Computed values

GdSi in No. 62 was studied in r2SCANh, where its formation energy equals -0.84 eV/atom.
Within r2SCANh, wolframite-type MgWO4 in No. 13 is found to have a static dielectric constant of 13.1. Experimentally, MgWO4 (P2/c) has a static permittivity of 18 (298 K, eps11 component, 5-500 kHz).
Within HSE06+D3, orthopyroxene-type MnGeO3 (remark: D3 may have made this false) is found to have a spin moment of Mn of 4.19 μB. When it is measured, the ordered moment is 4.27 μB (orthopyroxene (enstatite type), for Mn, 4.2 K, first Mn sublattice, neutron diffraction).
Within hybrid DFT (HSE06), Ag8SiS6 in No. 33 is found to have a formation energy of -0.30 eV/atom.